Simulation summary

r2SCAN+U+rVV10 run on Mn3Ga2Br8 (C2/m) finished: electron DOS effective mass = 1.3 m_e, N_C (300 K) = 3.8e+19 cm^-3, splitting between the lowest CB and the next like-spin CB = 0.05 eV, hole effective mass m_p* = 1.7 m_e, density of states effective mass of holes = 2.6 m_e, effective DOS N_v (T = 300 K) = 1e+20 cm^-3
r2SCAN+rVV10 run on trigonal BiCuP2Se6 (P-31c) finished: electron DOS effective mass = 0.25 m_e, N_C (300 K) = 3.1e+18 cm^-3, energy difference between the first and second conduction bands = 0.19 eV, hole effective mass m_p* = 1.7 m_e, density of states effective mass of holes = 5.8 m_e, effective DOS N_v (T = 300 K) = 3.5e+20 cm^-3
r2SCAN+rVV10 run on rhombohedral TlVCl6 (R-3) finished: electron DOS effective mass = 2.7 m_e, N_C (300 K) = 1.1e+20 cm^-3, energy difference between the first and second conduction bands = 0.09 eV, hole effective mass m_p* = 1.8 m_e, density of states effective mass of holes = 4.2 m_e, effective DOS N_v (T = 300 K) = 2.2e+20 cm^-3
r2SCAN+rVV10 run on monoclinic KCmSiSe4 (P21) finished: electron DOS effective mass = 8.9 m_e, N_C (300 K) = 6.7e+20 cm^-3, splitting between the lowest CB and the next like-spin CB = 0.00 eV, hole effective mass m_p* = 1.6 m_e, density of states effective mass of holes = 4.4 m_e, effective DOS N_v (T = 300 K) = 2.3e+20 cm^-3
r2SCAN+rVV10 run on triclinic C15H18O2 (P-1) finished: electron DOS effective mass = 4.1 m_e, N_C (300 K) = 2.1e+20 cm^-3, energy difference between the first and second conduction bands = 0.02 eV, hole effective mass m_p* = 5.0 m_e, density of states effective mass of holes = 5.3 m_e, effective DOS N_v (T = 300 K) = 3.1e+20 cm^-3
r2SCAN meta-GGA run on rhombohedral Ba4Nb2TeO12 (R3m) finished: electron DOS effective mass = 2.1 m_e, N_C (300 K) = 7.9e+19 cm^-3, energy difference between the first and second conduction bands = 0.13 eV, hole effective mass m_p* = 5.1 m_e, density of states effective mass of holes = 12 m_e, effective DOS N_v (T = 300 K) = 1.1e+21 cm^-3
r2SCAN+U+rVV10 run on scacchite (MnCl2) (R-3m) finished: electron DOS effective mass = 6.2 m_e, N_C (300 K) = 3.9e+20 cm^-3, splitting between the lowest CB and the next like-spin CB = 0.89 eV, hole effective mass m_p* = 2.9 m_e, density of states effective mass of holes = 5.9 m_e, effective DOS N_v (T = 300 K) = 3.6e+20 cm^-3
r2SCAN meta-GGA run on orthorhombic TlAgF5 (Immm) finished: electron DOS effective mass = 3.1 m_e, N_C (300 K) = 1.4e+20 cm^-3, splitting between the lowest CB and the next like-spin CB = 2.89 eV, hole effective mass m_p* = 3.5 m_e, density of states effective mass of holes = 7.3 m_e, effective DOS N_v (T = 300 K) = 4.9e+20 cm^-3
r2SCAN+rVV10 run on C12H21NO2 (P-1) finished: electron DOS effective mass = 6.3 m_e, N_C (300 K) = 4e+20 cm^-3, energy difference between the first and second conduction bands = 0.52 eV, density of states effective mass of holes = 18 m_e, effective DOS N_v (T = 300 K) = 1.9e+21 cm^-3, energy separation ΔE to the next valence band = 0.00 eV
r2SCAN+rVV10 run on orthorhombic RaH2Cl4 (Fddd) finished: electron DOS effective mass = 0.50 m_e, N_C (300 K) = 8.9e+18 cm^-3, energy difference between the first and second conduction bands = 0.48 eV, hole effective mass m_p* = 4.4 m_e, density of states effective mass of holes = 5.1 m_e, effective DOS N_v (T = 300 K) = 2.9e+20 cm^-3
r2SCAN+U run on monoclinic Ca2CeMoO6 (P21/c) finished: electron DOS effective mass = 5.6 m_e, N_C (300 K) = 3.3e+20 cm^-3, splitting between the lowest CB and the next like-spin CB = 0.00 eV, energy of the opposite-spin conduction band minimum above the CBM = 0.17 eV, hole effective mass m_p* = 2.5 m_e, density of states effective mass of holes = 3.1 m_e
r2SCAN meta-GGA run on hexagonal ScNb3S6 (P6322) finished: electron DOS effective mass = 1.8 m_e, N_C (300 K) = 6.3e+19 cm^-3, energy difference between the first and second conduction bands = 0.11 eV, hole effective mass m_p* = 0.34 m_e, density of states effective mass of holes = 0.32 m_e, effective DOS N_v (T = 300 K) = 4.5e+18 cm^-3
r2SCAN+rVV10 run on UBr4F (I4/m) finished: electron DOS effective mass = 17 m_e, N_C (300 K) = 1.7e+21 cm^-3, splitting between the lowest CB and the next like-spin CB = 0.04 eV, density of states effective mass of holes = 32 m_e, effective DOS N_v (T = 300 K) = 4.6e+21 cm^-3, energy separation to the next valence band of the same spin = 0.17 eV
r2SCAN meta-GGA run on monoclinic Dy2Te4O11 (C2/c) finished: electron DOS effective mass = 4.3 m_e, N_C (300 K) = 2.2e+20 cm^-3, energy difference between the first and second conduction bands = 0.00 eV, hole effective mass m_p* = 2.3 m_e, density of states effective mass of holes = 2.6 m_e, effective DOS N_v (T = 300 K) = 1.1e+20 cm^-3
r2SCAN+rVV10 run on PbInNpBr6 (P-31c) finished: electron DOS effective mass = 17 m_e, N_C (300 K) = 1.8e+21 cm^-3, splitting between the lowest CB and the next like-spin CB = 0.09 eV, hole effective mass m_p* = 26 m_e, density of states effective mass of holes = 8.4 m_e, effective DOS N_v (T = 300 K) = 6.1e+20 cm^-3
r2SCAN+U run on FeGaF6 (R-3) finished: electron DOS effective mass = 32 m_e, N_C (300 K) = 4.5e+21 cm^-3, splitting between the lowest CB and the next like-spin CB = 0.00 eV, hole effective mass m_p* = 2.5 m_e, density of states effective mass of holes = 4.4 m_e, effective DOS N_v (T = 300 K) = 2.3e+20 cm^-3
r2SCAN+U run on ZnMoF5 (C2/c) finished: electron DOS effective mass = 0.63 m_e, N_C (300 K) = 1.3e+19 cm^-3, splitting between the lowest CB and the next like-spin CB = 0.57 eV, density of states effective mass of holes = 41 m_e, effective DOS N_v (T = 300 K) = 6.6e+21 cm^-3, energy separation to the next valence band of the same spin = 0.24 eV
r2SCAN+U run on orthorhombic AgNiCo2F8 (Cmmm) finished: electron DOS effective mass = 3.1 m_e, N_C (300 K) = 1.3e+20 cm^-3, splitting between the lowest CB and the next like-spin CB = 3.37 eV, hole effective mass m_p* = 5.1 m_e, density of states effective mass of holes = 8.9 m_e, effective DOS N_v (T = 300 K) = 6.7e+20 cm^-3
r2SCAN meta-GGA run on monoclinic Cs2Ca2Si3O9 (Pc) finished: electron DOS effective mass = 0.49 m_e, N_C (300 K) = 8.5e+18 cm^-3, energy difference between the first and second conduction bands = 1.09 eV, hole effective mass m_p* = 22 m_e, density of states effective mass of holes = 19 m_e, effective DOS N_v (T = 300 K) = 2e+21 cm^-3
r2SCAN meta-GGA run on orthorhombic LaSiAs3 (Pna21) finished: electron DOS effective mass = 1.0 m_e, N_C (300 K) = 2.6e+19 cm^-3, energy difference between the first and second conduction bands = 0.00 eV, hole effective mass m_p* = 0.68 m_e, density of states effective mass of holes = 1.3 m_e, effective DOS N_v (T = 300 K) = 3.9e+19 cm^-3
r2SCAN meta-GGA run on triclinic Li3Zr4F19 (P-1) finished: electron DOS effective mass = 13 m_e, N_C (300 K) = 1.2e+21 cm^-3, energy difference between the first and second conduction bands = 0.04 eV, hole effective mass m_p* = 5.8 m_e, density of states effective mass of holes = 11 m_e, effective DOS N_v (T = 300 K) = 8.7e+20 cm^-3
r2SCAN+rVV10 run on monoclinic CsSmTiS4 (P21/m) finished: electron DOS effective mass = 4.1 m_e, N_C (300 K) = 2.1e+20 cm^-3, energy difference between the first and second conduction bands = 0.05 eV, hole effective mass m_p* = 1.4 m_e, density of states effective mass of holes = 3.2 m_e, effective DOS N_v (T = 300 K) = 1.5e+20 cm^-3
r2SCAN+U+rVV10 run on orthorhombic CdCoBr4 (C2221) finished: electron DOS effective mass = 8.2 m_e, N_C (300 K) = 5.8e+20 cm^-3, splitting between the lowest CB and the next like-spin CB = 0.02 eV, hole effective mass m_p* = 5.0 m_e, density of states effective mass of holes = 7.0 m_e, effective DOS N_v (T = 300 K) = 4.6e+20 cm^-3
r2SCAN+U run on orthorhombic FeZr2F11 (Ibam) finished: electron DOS effective mass = 26 m_e, N_C (300 K) = 3.4e+21 cm^-3, splitting between the lowest CB and the next like-spin CB = 0.00 eV, hole effective mass m_p* = 11 m_e, density of states effective mass of holes = 12 m_e, effective DOS N_v (T = 300 K) = 9.8e+20 cm^-3
r2SCAN meta-GGA run on Li2AgCaF8 (C2/m) finished: electron DOS effective mass = 11 m_e, N_C (300 K) = 9e+20 cm^-3, splitting between the lowest CB and the next like-spin CB = 0.03 eV, hole effective mass m_p* = 9.1 m_e, density of states effective mass of holes = 23 m_e, effective DOS N_v (T = 300 K) = 2.8e+21 cm^-3
r2SCAN+rVV10 run on triclinic (C6H8N2)(C6Br2F4) (P-1) finished: electron DOS effective mass = 3.4 m_e, N_C (300 K) = 1.6e+20 cm^-3, energy difference between the first and second conduction bands = 0.80 eV, hole effective mass m_p* = 5.1 m_e, density of states effective mass of holes = 4.9 m_e, effective DOS N_v (T = 300 K) = 2.7e+20 cm^-3
r2SCAN+U+rVV10 run on Li2NiCl5 (Cmcm) finished: electron DOS effective mass = 2.2 m_e, N_C (300 K) = 8.1e+19 cm^-3, splitting between the lowest CB and the next like-spin CB = 0.84 eV, hole effective mass m_p* = 2.2 m_e, density of states effective mass of holes = 4.1 m_e, effective DOS N_v (T = 300 K) = 2.1e+20 cm^-3
r2SCAN+rVV10 run on monoclinic Rb2KTlCl6 (P21/c) finished: electron DOS effective mass = 1.2 m_e, N_C (300 K) = 3.3e+19 cm^-3, energy difference between the first and second conduction bands = 0.11 eV, hole effective mass m_p* = 11 m_e, density of states effective mass of holes = 14 m_e, effective DOS N_v (T = 300 K) = 1.3e+21 cm^-3
r2SCAN+rVV10 run on Cs2SnTe4 (Pnma) finished: electron DOS effective mass = 0.98 m_e, N_C (300 K) = 2.4e+19 cm^-3, energy difference between the first and second conduction bands = 0.27 eV, hole effective mass m_p* = 1.3 m_e, density of states effective mass of holes = 2.4 m_e, effective DOS N_v (T = 300 K) = 9.1e+19 cm^-3
r2SCAN+rVV10 run on triclinic C7H13N3O3 (P-1) finished: electron DOS effective mass = 6.2 m_e, N_C (300 K) = 3.9e+20 cm^-3, energy difference between the first and second conduction bands = 0.04 eV, hole effective mass m_p* = 17 m_e, density of states effective mass of holes = 18 m_e, effective DOS N_v (T = 300 K) = 1.9e+21 cm^-3
r2SCAN meta-GGA run on hexagonal Na8GeO6 (P63cm) finished: electron DOS effective mass = 0.40 m_e, N_C (300 K) = 6.4e+18 cm^-3, energy difference between the first and second conduction bands = 1.04 eV, hole effective mass m_p* = 13 m_e, density of states effective mass of holes = 16 m_e, effective DOS N_v (T = 300 K) = 1.6e+21 cm^-3
r2SCAN meta-GGA run on orthorhombic Ba2CaWN4 (Pmmn) finished: electron DOS effective mass = 0.92 m_e, N_C (300 K) = 2.2e+19 cm^-3, energy difference between the first and second conduction bands = 0.30 eV, hole effective mass m_p* = 1.6 m_e, density of states effective mass of holes = 2.1 m_e, effective DOS N_v (T = 300 K) = 7.7e+19 cm^-3